At the Boltzmann equation in r²SCAN+U level, RhWO4 (Cmmm, #65) (temperature: 300) (remark: without scattering by spins) shows a mean lattice thermal conductivity in r2SCAN+U at 300 K of 41.8 W/(m K), a lattice thermal conductivity in its worst direction at 300 K by the Boltzmann equation in r2SCAN+U of 22.47 W/(m K) and a ratio of the best direction's lattice thermal conductivity to the worst's at 300 K by the Boltzmann equation in r2SCAN+U of 3.32.
According to r2SCAN meta-GGA, Zr3GeN (Cmcm, #63) has a formation energy of -1.30 eV/atom.